Simulation summary

the ligand-exchange equilibrium [Hf(OH)$_{2}$(H$_{2}$O)$_{6}$]²⁺ + C$_{9}$H$_{7}$NO ⇌ [Hf(C$_{9}$H$_{6}$NO)(OH)(H$_{2}$O)$_{5}$]²⁺ + 2 H$_{2}$O in water (ligand, in any protonation state: 8-hydroxyquinolinate) was studied in ωB97M-V/C-PCM//B3LYP-D4 with no outer waters (remark: not checked against measurements, and ωB97M-V/SMD's mean absolute error on binding constants is 9.3 log units), where its log K at 25 °C equals 8.9.
the substitution equilibrium [Ge(OH)$_{6}$]²⁻ + C$_{7}$H$_{6}$O$_{3}$ ⇄ [Ge(C$_{7}$H$_{4}$O$_{3}$)(OH)$_{4}$]²⁻ + 2 H$_{2}$O in aqueous medium (ligand, in any protonation state: salicylate) was studied in ωB97M-V/SMD//B3LYP-D4 with 12 explicit outer waters plus a DLPNO-CCSD(T) correction found without them (remark: not checked against measurements, and ωB97M-V/SMD's mean absolute error on binding constants is 2.5 log units), where its log K at 25 °C equals 13.8.
the aqueous equilibrium [Sb(OH)6]⁻ + C2H5NO2 ⇌ [Sb(C2H4NO2)(OH)5]⁻ + H2O (ligand, in any protonation state: glycinate) was studied in ωB97M-V/SMD//B3LYP-D4 with no outer waters (remark: not checked against measurements, and ωB97M-V/SMD's mean absolute error on binding constants is 9.3 log units), where its log K at 25 °C equals -1.6 and its standard free energy of reaction (ΔG°_r, 25 °C) equals 9.4 kJ/mol.
Within r2SCAN-D4/SMD//B3LYP-D4 with 12 explicit outer waters, the binding of neutral C$_{7}$H$_{6}$O$_{3}$ to [WO$_{2}$(OH)$_{2}$(H$_{2}$O)$_{2}$] in water yielding [WO(C$_{7}$H$_{4}$O$_{3}$)(OH)$_{2}$(H$_{2}$O)] and 2 H$_{2}$O (ligand, in any protonation state: salicylate) (remark: not checked against measurements, and ωB97M-V/SMD's mean absolute error on binding constants is 2.5 log units) is found to have a log K at 25 °C of 2.3.
the aqueous-phase ligand substitution step [TiO(OH)$_{4}$]²⁻ + C$_{6}$H$_{6}$O$_{3}$ ⇄ [TiO(C$_{6}$H$_{5}$O$_{3}$)(OH)$_{3}$]²⁻ + H$_{2}$O (ligand, in any protonation state: maltolate) was studied in r2SCAN-D4/SMD//B3LYP-D4 with no outer waters (remark: not checked against measurements, and ωB97M-V/SMD's mean absolute error on binding constants is 9.3 log units), where its log K at 25 °C equals 6.4.
Within r2SCAN-D4/SMD//B3LYP-D4 with no outer waters, the aqueous equilibrium [TiO(H2O)5]²⁺ + C9H7NO ⇌ [TiO(C9H7NO)(H2O)4]²⁺ + H2O (ligand, in any protonation state: 8-hydroxyquinolinate) (remark: not checked against measurements, and ωB97M-V/SMD's mean absolute error on binding constants is 9.3 log units) is found to have a log K at 25 °C of 6.0.
the conversion of [Ge(H$_{3}$SiO$_{4}$)(OH)$_{4}$]⁻ and H$_{4}$SiO$_{4}$ into [Ge(H$_{3}$SiO$_{4}$)$_{2}$(OH)$_{3}$(H$_{2}$O)]⁻ in water (ligand, in any protonation state: silicate) was studied in ωB97M-V/SMD//B3LYP-D4 with 12 explicit outer waters (remark: not checked against measurements, and ωB97M-V/SMD's mean absolute error on binding constants is 2.5 log units), where its log K at 25 °C equals 0.7 and its standard free energy of reaction (ΔG°_r, 25 °C) equals -4.0 kJ/mol.
Within LC-ωPBE-D3(BJ)/SMD//B3LYP-D4 with no outer waters, the aqueous equilibrium [TiO(C3H2O4)(OH)2]²⁻ + C3H4O4 ⇌ [Ti(C3H2O4)2(OH)2]²⁻ + H2O (ligand, in any protonation state: malonate) (remark: not checked against measurements, and ωB97M-V/SMD's mean absolute error on binding constants is 9.3 log units) is found to have a log K at 25 °C of 12.8.
the aqueous-phase ligand substitution step [TiO(H$_{2}$O)$_{5}$]²⁺ + C$_{4}$H$_{6}$O$_{5}$ ⇄ [TiO(C$_{4}$H$_{6}$O$_{5}$)(H$_{2}$O)$_{4}$]²⁺ + H$_{2}$O (ligand, in any protonation state: L-malate) was studied in PBE0-D3(BJ)/SMD//B3LYP-D4 with 12 explicit outer waters (remark: not checked against measurements, and ωB97M-V/SMD's mean absolute error on binding constants is 2.5 log units), where its log K at 25 °C equals -0.1.
Within r2SCAN-D4/SMD//B3LYP-D4 with no outer waters, the aqueous equilibrium [SiO(OH)3]⁻ + C9H7NO ⇌ [Si(C9H6NO)(OH)4]⁻ (ligand, in any protonation state: 8-hydroxyquinolinate) (remark: not checked against measurements, and ωB97M-V/SMD's mean absolute error on binding constants is 9.3 log units) is found to have a log K at 25 °C of -3.5.
Within DLPNO-CCSD(T)/CBS//B3LYP-D4 plus ωB97M-V/SMD solvation with no outer waters, the aqueous ligand substitution [CrO$_{2}$(OH)$_{2}$] + C$_{2}$H$_{2}$O$_{4}$ → [CrO$_{2}$(C$_{2}$O$_{4}$)(H$_{2}$O)] + H$_{2}$O (ligand, in any protonation state: oxalate) (remark: not checked against measurements, and ωB97M-V/SMD's mean absolute error on binding constants is 9.3 log units; a large T1 diagnostic) is found to have a log K at 25 °C of 0.1.
the ligand-exchange equilibrium [Zr(OH)$_{2}$(H$_{2}$O)$_{6}$]²⁺ + C$_{2}$H$_{4}$O$_{3}$ ⇌ [Zr(C$_{2}$H$_{3}$O$_{3}$)(OH)(H$_{2}$O)$_{5}$]²⁺ + 2 H$_{2}$O in water (ligand, in any protonation state: glycolate) was studied in ωB97M-V/SMD//B3LYP-D4 with no outer waters (remark: not checked against measurements, and ωB97M-V/SMD's mean absolute error on binding constants is 9.3 log units), where its log K at 25 °C equals 5.1 and its standard free energy of reaction (ΔG°_r, 25 °C) equals -29.0 kJ/mol.